## alpha-cristobalite SiO2 (101) surface carrying 4.9 × 10¹⁴ single silanols/cm², band of the Si-O stretch of OH bonded to Hf and Si (one mode per cell) at the reacting site after the step O-H* + Hf(OEt)4 → O-Hf(OEt)3* + EtOH, 1.6 nm² cell
rev-vdW-DF2 results
remark: not checked against measurements; the product may have lower forms
integrated IR absorption intensity per cell, polarised along the surface normal: 63 km/mol